formula  case  theory  remark  vacancy-mechanism activation energy referenced to Zr self-diffusion, ΔEm − Eb with Eb positive for attraction [eV]
Sn_Zr substitutional defect in amorphous Cu50Zr50  mean over sites  PBEsol on r2SCAN geometries  the same calculation in r2SCAN missed its lab check; a learned potential made the glass; only 1 site gave a value; sites were chosen for an easy hop of the host's atom  0.25
Sn_Zr substitutional defect in amorphous Ni50Zr50  mean over sites  PBEsol on r2SCAN geometries  the same calculation in r2SCAN missed its lab check; a learned potential made the glass; only 2 sites gave a value; sites were chosen for an easy hop of the host's atom  0.08